Compound, Space group, Case, Theory, Result
WMoO6, Imma, at 4 GPa, MACE-MPA-0 (machine-learned potential), cell volume per atom 14.2 A^3/atom
TiSnSe₄, P3̄m1, -, SCAN, density of states N(E) averaged over approximately EF ± 0.2 eV 0.118 states/eV per atom
perovskite CsCaF₃, -, -, DFT (r2SCAN), lowest zone-centre optic mode frequency (negative when imaginary) 95.55 cm^-1
TiMo, Cmmm, -, DFT-PBE, lowest zone-centre optic mode frequency (negative when imaginary) 164.4 cm^-1
Li₂Ni₃SbO₈, R3̄m, +3% equibiaxial strain in (0001), DFT-PBEsol, (0001) out-of-plane strain -2.091 %
Li4NbO4, I4/m, -1.5% uniaxial strain along [100], PET-MAD-S 1.6 (machine-learned potential), E(ε) − E(0) 0.546 meV per atom; longitudinal stress in uniaxial tension (+) or compression (−) -1.034 GPa
Pt₂Ni₂GeSi₃, Pm, +1% equibiaxial strain in (010), DFT-PBE, lattice constant a 5.471 Å; lattice parameter b 3.488 Å; cell parameter along the c axis 6.000 Å; ρ 9.636 g/cm^3; mean nearest-neighbor separation 2.359 Å; shortest Si nearest-neighbour distance 2.285 Å
ZrTi₃Si₄, Pm, under uniaxial strain of -3% in the [010] direction, MACE-MPA-0 (machine-learned potential), E(ε) − E(0) 8.749 meV per atom; longitudinal stress in uniaxial tension (+) or compression (−) -5.768 GPa